First-principles data

At the LAK on r²SCAN geometries level, an H atom (of a hydroxyl; nearest O at 0.964 and 2.50 Å; its O has In at 2.15 Å (which has 6 O), In at 2.19 Å (6 O), In at 2.48 Å (6 O)) at interstitial H (charge +1; as a hydroxyl; nearest metals In at 2.6 Å, Zn at 2.7 Å, In at 2.8 Å, Ga at 3.0 Å and In at 3.1 Å) in low-density amorphous InGaZnO<sub>4</sub> (5.53 g/cm³) (remark: such values missed their lab check, which had only other elements; a learned potential made the glass) shows a C_Q (e²qQ/h) of ²H of 0.309 MHz and an EFG tensor asymmetry of 0.03.